Computed values

Compound  Symmetry  Method  Absorption cross section per unit volume of a small sphere in water from 400 to 700 nm [μm²/μm³]  Absorption cross section per unit volume of a small sphere in water from 700 to 1350 nm [μm²/μm³]
RhHf2Ge  P2_1/m  DFT-r2SCAN  15  5.8
ZnAuRuSc  Pmmm  DFT-r2SCAN  13  3.7